Calculated properties

Y2NiRhGa4 (space group Amm2) by DFT (r2SCAN) => bulk resistivity times mean free path along the axis where the product is largest 26.3 ×10⁻¹⁶ Ω m²
monoclinic intermetallic FeCo4 (space group C2/m) by DFT (r2SCAN) => bulk resistivity times mean free path along the axis where the product is largest 7.38 ×10⁻¹⁶ Ω m², spin polarization of the current 57 %
LaMgB (space group Cmcm) by DFT (r2SCAN) => bulk resistivity times mean free path along the axis where the product is largest 27.3 ×10⁻¹⁶ Ω m²
orthorhombic intermetallic La5Mg3 (space group Cmmm) by DFT (r2SCAN) => bulk resistivity times mean free path along the axis where the product is largest 26.6 ×10⁻¹⁶ Ω m², spin polarization of the current 4 %
orthorhombic lanthanum bismuth antimonide La5Bi2Sb2 (space group Cmce) by r2SCAN+rVV10 => bulk resistivity times mean free path along the axis where the product is largest 46.3 ×10⁻¹⁶ Ω m², spin polarization of the current 12 %
Fe2MnGa (space group I4/mmm) by DFT (r2SCAN) => bulk resistivity times mean free path along the axis where the product is largest 9.62 ×10⁻¹⁶ Ω m², spin polarization of the current 71 %
monoclinic intermetallic Ca4RhPt (space group C2/c) by DFT (r2SCAN) => bulk resistivity times mean free path along the axis where the product is largest 38.2 ×10⁻¹⁶ Ω m²
MgRh2Ga (space group P4/mmm) by DFT (r2SCAN) => bulk resistivity times mean free path along the axis where the product is largest 15.3 ×10⁻¹⁶ Ω m²
LaAu2Ga2 (space group I4/mmm) by DFT (r2SCAN) => bulk resistivity times mean free path along the axis where the product is largest 13.5 ×10⁻¹⁶ Ω m²
hexagonal zirconium palladium silicide ZrPd6Si4 (space group P-6m2) by DFT (r2SCAN) => bulk resistivity times mean free path along the axis where the product is largest 29.1 ×10⁻¹⁶ Ω m²
tetragonal intermetallic NbNi2Zn (space group P4/mmm) by DFT (r2SCAN) => bulk resistivity times mean free path along the axis where the product is largest 13.4 ×10⁻¹⁶ Ω m²
Ag6InBi (space group Pmm2) by DFT (r2SCAN) => bulk resistivity times mean free path along the axis where the product is largest 17.1 ×10⁻¹⁶ Ω m²
ScCo2Si2 (space group I4/mmm) by DFT (r2SCAN) => bulk resistivity times mean free path along the axis where the product is largest 17.8 ×10⁻¹⁶ Ω m²
orthorhombic ytterbium silicide Yb8Si11 (space group Imm2) by DFT (r2SCAN) => bulk resistivity times mean free path along the axis where the product is largest 79.5 ×10⁻¹⁶ Ω m²
orthorhombic intermetallic NbCu3 (space group Pmmn) by DFT (r2SCAN) => bulk resistivity times mean free path along the axis where the product is largest 33.1 ×10⁻¹⁶ Ω m²
ZrZnAl (space group P-6m2) by DFT (r2SCAN) => bulk resistivity times mean free path along the axis where the product is largest 31.9 ×10⁻¹⁶ Ω m²
orthorhombic intermetallic Ca5Al2 (space group Ibam) by DFT (r2SCAN) => bulk resistivity times mean free path along the axis where the product is largest 177 ×10⁻¹⁶ Ω m²
orthorhombic intermetallic VCoNiRh (space group Pmmm) by DFT (r2SCAN) => bulk resistivity times mean free path along the axis where the product is largest 15.1 ×10⁻¹⁶ Ω m², spin polarization of the current -60 %
Sr3Au4Zn2 (space group C2/m) by DFT (r2SCAN) => bulk resistivity times mean free path along the axis where the product is largest 25.4 ×10⁻¹⁶ Ω m²
tetragonal intermetallic Sr2Zn3In4Sn (space group P-4m2) by DFT (r2SCAN) => bulk resistivity times mean free path along the axis where the product is largest 79.7 ×10⁻¹⁶ Ω m²
tetragonal intermetallic Y4ZrCu5 (space group P4/mmm) by DFT (r2SCAN) => bulk resistivity times mean free path along the axis where the product is largest 23.4 ×10⁻¹⁶ Ω m², spin polarization of the current -24 %
monoclinic intermetallic Zr5TiRh6 (space group C2/m) by DFT (r2SCAN) => bulk resistivity times mean free path along the axis where the product is largest 40.6 ×10⁻¹⁶ Ω m²
monoclinic intermetallic Ba2Pd2Zn (space group C2/c) by DFT (r2SCAN) => bulk resistivity times mean free path along the axis where the product is largest 39.6 ×10⁻¹⁶ Ω m²
tetragonal intermetallic SrMg2Pd2 (space group I4/mmm) by DFT (r2SCAN) => bulk resistivity times mean free path along the axis where the product is largest 17.5 ×10⁻¹⁶ Ω m²